DFT results

When H_i defect in amorphous In-Hf-Zn oxide, cation ratio In:Hf:Zn = 3:1:2 (structure 3, 145 atoms per cell) is calculated with DD-PBE0 + transition-state theory with r2SCAN prefactors (remark: a learned potential made the glass; the activation energy is too high, to judge by measurements on In-Ga-Zn oxides), the log10 of the defect's diffusivity in cm²/s (at 100 °C, Fermi level at the conduction band minimum, with trapping at charge -1) is -18.6, the log10 of the defect's diffusivity in cm²/s (at 200 °C, Fermi level at the conduction band minimum, with trapping at charge -1) is -15.0, the log10 of the defect's diffusivity in cm²/s (at 300 °C, Fermi level at the conduction band minimum, with trapping at charge -1) is -12.7 and the log10 of the defect's diffusivity in cm²/s (at 400 °C, Fermi level at the conduction band minimum, with trapping at charge -1) is -11.1. When H_i defect in amorphous In-Ga-Zn oxide, cation ratio In:Ga:Zn = 4:1:1 (sample-averaged value) is calculated with DD-PBE0 + transition-state theory with r2SCAN prefactors (remark: a learned potential made the glass; the activation energy is too high, to judge by measurements), the log10 of the defect's diffusivity in cm²/s (charge +1, at 100 °C) is -18.9, the log10 of the defect's diffusivity in cm²/s (charge +1, at 200 °C) is -15.2 and the log10 of the defect's diffusivity in cm²/s (charge +1, at 300 °C) is -12.8. We ran HSE06 + transition-state theory with r2SCAN prefactors on H_i defect in amorphous In-W-Zn oxide, cation ratio In:W:Zn = 3:1:2 (structure 1, 155 atoms per cell) (remark: a learned potential made the glass; the activation energy is too high, to judge by measurements on In-Ga-Zn oxides) and found that its log10 of the defect's diffusivity in cm²/s (charge +1, at 100 °C) is -15.5, its log10 of the defect's diffusivity in cm²/s (charge +1, at 200 °C) is -12.6, its log10 of the defect's diffusivity in cm²/s (charge +1, at 300 °C) is -10.7 and its log10 of the defect's diffusivity in cm²/s (charge +1, at 400 °C) is -9.5. We ran HSE06 + transition-state theory with r2SCAN prefactors on interstitial H in amorphous In-Zn oxide (In:Zn = 1:5) (150-atom sample no. 6) (remark: a learned potential made the glass; the activation energy is too high, to judge by measurements) and found that its log10 of the defect's diffusivity in cm²/s (charge +1, at 100 °C) is -14.0.